First-principles data

crystal  space group  method  volume-normalised absorption cross-section of a small spherical particle in water over 400–700 nm [μm²/μm³]  volume-normalised absorption cross-section of a small spherical particle in water over 700–1350 nm [μm²/μm³]
Sr3Zn7Ga4  C2/m  r2SCAN  15  3.7